Calculated properties

cubic yttrium oxide [Ia-3], carbon interstitial defect / hybrid DFT (HSE06) / distance from the C atom to its nearest neighbour, O (charge +4): 1.28 Å / distance from the C atom to its nearest neighbour, O (charge +2): 1.31 Å / distance from the C atom to its nearest neighbour, O (charge +1): 1.42 Å / distance from the C atom to its nearest neighbour, O (charge 0): 1.30 Å / distance from the C atom to its nearest neighbour, O (charge -1): 1.37 Å / distance from the C atom to its nearest neighbour, O (charge -2): 1.49 Å
copper disulfide [Pnnm], crystal structure from r2SCAN, cell edges c, a, b in order of increasing length / LAK + Boltzmann transport with a constant mean free path (remark: not checked against measurements) / transverse orbital magnetoresistance Δρ/ρ (averaged over three axes, with field times mean free path at 100 T nm): 0.32 % / transverse orbital magnetoresistance Δρ/ρ (averaged over three axes, with field times mean free path at 1000 T nm): 12 % / longitudinal orbital magnetoresistance Δρ/ρ (averaged over three axes, with field times mean free path at 100 T nm): 0.19 % / longitudinal orbital magnetoresistance Δρ/ρ (averaged over three axes, with field times mean free path at 1000 T nm): 6.6 %
clean W(110) surface, reaction MoCl5 → MoCl4* + Cl* at a full inhibitor layer of N,N-dimethylaniline (bound by PhNMe2 → C8H10N* + ½ H2; 2.0 per nm²), less one molecule per cell,, 1.48 nm² of surface per supercell / optB88-vdW//r2SCAN+rVV10 (remark: not checked against measurements) / transition-state energy (relative to the separated reactants): -6.15 eV / activation barrier (from the adsorbed state): 0.13 eV / shift of the transition-state energy by the inhibitor (inhibited less uninhibited surface, each at its best site): -0.15 eV / reaction energy (from the separated reactants to the adsorbed products): -6.13 eV
P-for-Si substitution at the fluorite CoSi2 Σ3 (112)[1-10] STGB, 1 solute atom per 1.04 nm² / DFT-PBEsol (remark: not checked against measurements) / segregation energy from a substitutional site in bulk CoSi2 (negative if bound) (most stable site): -0.05 eV